Calculated properties

compound & symmetry & case & theory & remark & result \\
\hline
slab model of the monoclinic ZrO2 (-111) surface (P21/c, free-standing, 6 cation layers) & - & with 2 H2O taken up on each face, doped with 2 Y for Zr and 1 O vacancy per 44 Å² cell, dopants in the outermost cation layer & LDA on r2SCAN+rVV10 geometries & not checked against measurements; sensitive to the arrangement of H & change in vacuum-level offset upon doping (face nearer the dopants minus far face) -1.41 eV \\
a-SiO2 (4.1 Si-CH3/nm²) & - & etch step (*O)2Si(CH3)2 + H2O(g) → (*O)2Si(CH3)(OH) + CH4(g) (H2O replacing CH3), at the Si that starts bonded to O at 1.64, O at 1.65, C at 1.84 and C at 1.85 Å, whose 1.85 Å bond breaks, 1.45 nm² cell & HSE06-D3(BJ)//r2SCAN+rVV10 with a CCSD(T) cluster correction & r2SCAN+rVV10 missed its lab check on barriers; may include the release of crowding strain; one patch of a glass that a learned potential made; one site of one small amorphous model & barrier height ΔE‡ above the adsorbed pre-reaction complex 2.54 eV \\
Al2O3/GaAs(001) stack (Ga-terminated substrate) & - & Ga atom (bonded to 1 O at 2.26 Å and 2 As at 2.58 to 2.65 Å; 0.0 Å from the defect's centre; 0.2 Å into the GaAs from the interface) at a Ga dangling bond (backed by two As and one O) (charge -1; 0.2 Å into the GaAs from the interface) in a stack & r2SCAN ΔSCF on HSE06 geometries & atoms' shifts narrowly missed their lab check; one small model of the interface; includes a wider rearrangement of the stack & Ga 2p BE shift vs. the same atom without the defect -0.76 eV \\
SiH3N(C(CH3)(NCH(CH3)2))(CH(CH3)2)* → iPr-amd* + SiH3* on the Si-terminated NiSi2(111) surface & - & iPr-amd: N,N'-diisopropylacetamidinate & harmonic transition-state theory on optB88-vdW//rev-vdW-DF2 & the same calculation in rev-vdW-DF2 missed its lab check on barriers; a lower, chelated state may have been missed & log10 of the rate constant of the forward reaction in s⁻¹ at 200 °C 6.7; log10 of the rate constant of the forward reaction in s⁻¹ at 300 °C 7.4; log10 of the rate constant of the forward reaction in s⁻¹ at 400 °C 7.9 \\
amorphous In-Ga-Zn-O (In:Ga:Zn = 1:4:1) & - & Ga atom (bonded to 4 O; 2.48 Å from the defect) at interstitial H (charge -1; as a hydroxyl; nearest metals Ga at 2.3 Å, Ga at 2.5 Å, Ga at 2.5 Å, Ga at 2.9 Å and In at 3.3 Å) & r2SCAN & not checked against measurements; a learned potential made the glass; metals trap two of the electrons, and in HSE06 such forms are almost never as stable as charge +1; includes a lasting rearrangement of the glass; without the cell's charged background, about 0.2 eV higher per unit of positive charge; with the core hole its sign may differ & initial-state ΔBE(Ga 1s) vs. the Ga mean in the defect-free film 0.45 eV; Ga 1s binding energy shift in the initial-state approximation, relative to the same atom without the defect 0.12 eV \\
amorphous Ga-Zn oxide (Ga:Zn = 5:1) & - & Ga atom (bonded to 4 O at 1.80 to 1.89 Å), defect-free, quenched sample 6 & r2SCAN & such values missed their lab check; a learned potential made the glass; the sign means little, as η is near 1 & ⁷¹Ga NMR quadrupolar coupling parameter C_Q -15.4 MHz; asymmetry parameter η of the electric field gradient tensor 0.92 \\
amorphous In-Ga oxide (In:Ga = 3:1) & - & In atom (with a share of the trapped electrons; neighbours O at 2.05, 2.22, 2.23, 2.39 and 2.42 Å; nearest metal In at 2.95 Å; 4.48 Å from the defect) at interstitial H (charge -1; as a hydroxyl; nearest metals Ga at 2.3 Å, In at 2.7 Å, In at 2.8 Å, In at 2.9 Å and In at 3.1 Å) & r2SCAN & such values missed their lab check, which had only other elements; a learned potential made the glass; metals trap two of the electrons, and in HSE06 such forms are almost never as stable as charge +1; includes a lasting rearrangement of the glass; the sign means little, as η is near 1 & ¹¹⁵In NMR quadrupolar coupling parameter C_Q 290 MHz; asymmetry parameter η of the electric field gradient tensor 0.92 \\
HfSiO4 & I41/amd & Al on Si's site next to N on O's site, charge +3, spin 1/2, about C1 symmetry, nucleus: Al with 4 O at 1.70 to 1.81 Å, part of the defect, 2.91 Å from the atom with the most spin & r2SCAN on HSE06 geometries & - & ²⁷Al nuclear quadrupole coupling constant (NQCC) -13.3 MHz; Voronoi atomic spin population ρ 0.000 electrons \\
reaction Sc(Me-amd)Cp2* → Sc(cyclo[CCHCHCHCH])(Me-amd)(Cp)* + H* on Sc/Si-terminated ScSi(010) (axes c < a < b) & - & Me-amd: N,N'-dimethylacetamidinate & r2SCAN+rVV10//rev-vdW-DF2 & the same calculation in rev-vdW-DF2 missed its lab check & transition-state energy relative to the gas-phase reactant -1.68 eV \\
amorphous In-Ga-Zn-O (In:Ga:Zn = 2:3:1) & - & Ga atom (bonded to 5 O at 1.85 to 2.23 Å), defect-free, quenched sample 6 & r2SCAN & such values missed their lab check; a learned potential made the glass & ⁷¹Ga NMR quadrupolar coupling parameter C_Q -20.5 MHz; asymmetry parameter η of the electric field gradient tensor 0.49 \\
zinc-blende SiGe & - & Fe_Si defect, an ordered alloy, charge -2, spin 2, about Td symmetry, nucleus: Ge with 4 Si at 2.40 Å, 8.21 Å from the atom with the most spin, mean of 24 alike & HSE06 & the isotropic part lacks core polarization & ⁷³Ge isotropic HF parameter a 0.97 MHz; anisotropic ⁷³Ge hyperfine coupling constant b (A∥ = a + 2b) -0.01 MHz \\
ferroelectric orthorhombic hafnium oxide & - & (Sc_Hf–C_O) defect complex, charge +3, at a 3-fold site of O, C1 symmetry, local vibrational mode: the 2nd highest of 3, an asymmetric O-C-O stretch & r2SCAN & - & proportion of the vibrational mode's kinetic energy localised on the carbon of the defect 0.65; mode kinetic energy fraction on O at 1.33 Å from the defect's C 0.24; mode kinetic energy fraction on O at 1.31 Å from the defect's C 0.09 \\